formula, space group, method, remark, formation energy [eV/atom]
CaNiAuSi₂, No. 119, MS-B86bl, -, -0.5
Sn2CN4, Aea2, optB88-vdW, -, 0.4
BeCu₂GeSe₄, No. 82, PBEsol+D3(BJ), doubtful: it includes the strain energy of another functional's geometry, -0.3
HfTi₂C₂, No. 166, LAK, doubtful: it includes the strain energy of another functional's geometry, -0.8
POBr, No. 129, vdW-DF-cx, -, -0.8
BaSr₂InO, No. 123, PBEsol, -, -1.3
TaZrCN, No. 25, r2SCAN-L, -, -1.1
MgLaYAl, No. 216, HSE06, -, -0.3
LiSiNO, R3m, rSCAN, doubtful: it includes the strain energy of another functional's geometry, -1.9
AuCu2AsTe4, I-42m, PET-OMat-S (machine-learned potential), -, 0.0
YLu3Sb2Te2, Cm, SevenNet-0 (machine-learned potential), -, -1.2
CaCuSi2, P63/mmc, r2SCAN+rVV10, -, -0.3